With HISS, we obtain for O interstitial defect in amorphous InGaZnO$_4$ (at a site where it rests at charge 0 as a peroxide ion, with O bonded to Ga at 1.86 Å, and O bonded to Zn at 2.01 Å, In at 2.15 Å, Fermi level at the conduction band minimum, against ½O2) (remark: a learned potential made the glass; not checked against measurements, and a related check on crystals missed; one site in one model; includes a lasting rearrangement of the glass) a charged-state formation energy (q = -2) of -2.36 eV.